Calculated properties

We ran PBE on TaNiSi (space group Pnma) and found that its atomic volume is 13.5 Å3/atom.
We ran r2SCAN on As3CeGd2 (space group P-3m1, #164) and found that its atomic volume is 26.3 Å3/atom.
We ran HSE06 on Lu2BiO2 (space group P-3m1) and found that its atomic volume is 18.4 Å3/atom.
We ran r2SCAN+rVV10 on CaSe4Tm2 (space group P2/m, #10) and found that its atomic volume is 27.1 Å3/atom.